Computed values

Compound & Symmetry & System & Functional & Result \\
\hline
monoclinic barium zinc gallium fluoride BaZnGaF$_{7}$ & P2$_{1}$/c & - & r²SCAN0 & formation energy from the elements -3.37 eV atom⁻¹ \\
monoclinic titanium nitride Ti$_{5}$N$_{2}$(11$\bar{1}$) & C2/c & - & r2SCAN & work function Φ 3.37 eV \\
cubic BHfN$_{3}$Zr$_{3}$ & Pm$\bar{3}$m & - & r2SCAN & ρ 8.40 g/cm3; energy relative to competing phases 46 meV/atom; E$_{coh}$ 7.15 eV atom⁻¹; density of states at the Fermi level 0.29 per eV per atom \\
cubic Ni$_{3}$Zn intermetallic & Pm$\bar{3}$m & - & r2SCAN & volume 11.0 Å^3/atom \\
Mg2RuSi2 & C2/m & (001) surface & r2SCAN & surface energy σ 1.20 J/m² \\
monoclinic Ag$_{2}$HgSe$_{3}$SnTe & Cm & - & r2SCAN & ρ 6.33 g/cm3; energy relative to competing phases 12 meV/atom; E$_{coh}$ 2.67 eV atom⁻¹ \\
orthorhombic As$_{3}$In$_{5}$S$_{3}$ & Pmm2 & - & Boltzmann equation in r²SCAN+rVV10 & proportion of κ$_{L}$ due to wave-like phonon tunnelling at room temperature (Boltzmann equation, r2SCAN) 1.94 %; ratio of maximum to minimum directional lattice thermal conductivity at room temperature from the Boltzmann transport equation with the r2SCAN functional 2.72; lowest directional κ$_{L}$ at room temperature (r2SCAN, phonon BTE) 2.32 W m-1 K-1; ⟨Γ/ω⟩ (phonon BTE, r2SCAN, 300 K) 1.70 %; mean phonon thermal conductivity κ$_{ph}$ at room temperature calculated using r2SCAN with van der Waals corrections 4 W m-1 K-1 \\
corundum-type Mg$_{4}$O$_{9}$Ta$_{2}$(10$\bar{1}$1) & P$\bar{3}$c1 & - & r2SCAN & surface energy σ 1.36 J/m² \\
Ca2Rh3Au & R-3m & - & r2SCAN & formation energy from the elements -0.53 eV atom⁻¹ \\
orthorhombic barium zinc silicide Ba$_{2}$ZnSi$_{3}$ & Fmmm & - & r2SCAN & volume 25.8 Å^3/atom \\
hexagonal gadolinium tantalum oxide GdTa$_{7}$O$_{19}$ & P$\bar{6}$c2 & - & r2SCAN & formation energy from the elements -3.20 eV atom⁻¹ \\
tetragonal titanium silicide Ti$_{8}$Si & I4/mmm & - & r2SCAN & volume 16.5 Å^3/atom \\
tetragonal S12A7(100) & I$\bar{4}$ & - & r²SCAN+rVV10 & surface energy σ 1.11 J/m² \\
LuCuO2 & R-3m & - & r2SCAN & modulus of rigidity 40 GPa; Young's modulus of elasticity 110 GPa \\
orthorhombic rubidium diselenite & C222$_{1}$ & - & HSE06+D3 & formation energy from the elements -1.32 eV atom⁻¹ \\
orthorhombic indium gallium aluminum antimonide InGaAlSb$_{3}$ & Imm2 & - & HSE06 & calculated E$_{g}$ 0.95 eV \\